ErCuPb (space group P63mc, #186) by r2SCAN → mean atomic volume 22 Å^3/atom
(001) Hf4N5 surface (space group C2/m, #12) by r2SCAN → γ_surf 1.6 J/m²
Ge3Te4 (space group R-3m, #166) by r2SCAN → calculated density 6.16 g/cm3, E_hull (compound itself excluded from the hull) 49 meV atom⁻¹, E_coh 2.97 eV atom⁻¹, total density of states (TDOS) at EF 0.62 per eV per atom
Rh5GeSi2 (space group Pbam, #55) by r2SCAN → magnetic moment 0.0 μB per atom
Sc8As4S3 (space group C2/m) by PBEsol → mean atomic volume 19 Å^3/atom
Ca24FeRu5O36 (space group P-3, #147) by r2SCAN → formation energy from the elements -2.7 eV atom⁻¹
MnCoAs (space group Pnma, #62) by r2SCAN → site magnetic moment (max.) 3.69 μB, saturation magnetisation μ_0M_s 0.90 T, Fermi-level spin polarization magnitude 7 %, lowest energy among non-FM spin configurations, referenced to FM 30 meV per magnetic atom
(211) BeSiAsP surface (space group I212121, #24) by r²SCAN+rVV10 → γ_surf 1.3 J/m²
Ca3Bi2Te6 (space group R-3m, #166) by r²SCAN+rVV10 → mean atomic volume 33 Å^3/atom
Co8NbRh15S32 (space group Cm) by r2SCAN → site magnetic moment (max.) 2.13 μB, saturation magnetisation μ_0M_s 0.02 T, lowest energy among non-FM spin configurations, referenced to FM -61 meV per magnetic atom
Mn3TeO6 (space group R-3), (11-23) surface by r²SCAN+U (remark: may be polar) → γ_surf 0.9 J/m²
Li2Zn2Mo3O12 (space group P-1, #2) by r²SCAN+U → shear elastic modulus 22 GPa, modulus of elasticity 60 GPa